- tetragonal O$_6$Ta$_2$Ti in P4$_2$/mnm: GGA-PBEsol (remark: doubtful) shear modulus (Hill average) 88.28 GPa, Young's modulus (Hill average) 232.8 GPa, elastic constant C11 288.3 GPa, elastic constant C12 215.5 GPa, elastic constant C13 157.5 GPa, elastic constant C33 291.8 GPa
- trigonal Cs$_3$K$_2$RbSb$_2$ in P3m1: PET-MAD-S 1.6+D3(BJ) (machine-learned potential) shear modulus (Hill average) 7.08 GPa, Young's modulus (Hill average) 17.33 GPa, elastic constant C11 21.08 GPa, elastic constant C12 7.22 GPa, elastic constant C13 3.90 GPa, elastic constant C33 22.13 GPa
- BaNbRhAs2 in I-4m2: MACE-MPA-0 (machine-learned potential) shear modulus (Hill average) 26.77 GPa, Young's modulus (Hill average) 72.27 GPa, elastic constant C11 118.3 GPa, elastic constant C12 54.28 GPa, elastic constant C13 65.97 GPa, elastic constant C33 112.6 GPa
- orthorhombic Au$_3$InSb in Pmmn: PET-MAD-S 1.6 (machine-learned potential) shear modulus (Hill average) 18.28 GPa, Young's modulus (Hill average) 51.23 GPa, highest zone-centre vibration of the computed cell 162.0 cm⁻¹, Poisson's ratio (Hill average) 0.401, longitudinal speed of sound in a polycrystal 2.937 km/s, transverse speed of sound in a polycrystal 1.194 km/s